Task: estimate the hybrid DFT (HSE06) result for rhombohedral LaYO3 [#148] (ε_biax = -0.75% in the (11-20) plane).
Answer: calculated bandgap 5.5 eV

Task: estimate the TM result for tetragonal Ti2FeIr2PdTl2 [#115].
Answer: density of electronic states g(E) within roughly 0.2 eV on either side of the Fermi level 0.443 states/eV per atom

Task: estimate the hybrid DFT (HSE06) result for tetragonal LaAgTiO4 [#129] (at 3 GPa).
Answer: calculated bandgap 3.1 eV

Task: estimate the LDA+U result for rhombohedral Y2ScGaO6 [#148].
Answer: calculated Eg^dir 4.456 eV

Task: estimate the DFT-PBEsol result for cubic Be6CdHgS8 [#216].
Answer: median of the optical transition energies 6.516 eV

Task: estimate the rev-vdW-DF2 result for trigonal YFeI [#164].
Answer: E_form -0.9 eV per atom

Task: estimate the SevenNet-l3i5 (machine-learned potential) result for rhombohedral LiBrF6 [#166].
Answer: E_form -1.3 eV per atom

Task: estimate the TM result for hexagonal Sc3BiN2 [#194] (using the Sc3InN2 cell parameters).
Answer: density of electronic states g(E) within roughly 0.4 eV on either side of the Fermi level 0.383 states/eV per atom